Hf3Ti3VN7 in R3m; DFT-PBEsol; DOS within ~0.4 eV of EF 0.430 states/eV per atom
ordered Mg0.25Cd0.75HfBi in Amm2; DFT-PBEsol; DOS within ~0.4 eV of EF 0.474 states/eV per atom; ΔH_mix relative to MgHfBi (I4/mmm) and CdHfBi (I4/mmm) 2.628 meV/atom
PdHF6 in C2/m; HSEsol; DOS within ~0.4 eV of EF 0.275 states/eV per atom
AlCHf3 in Cmcm; DFT-PBEsol; DOS within ~0.4 eV of EF 0.574 states/eV per atom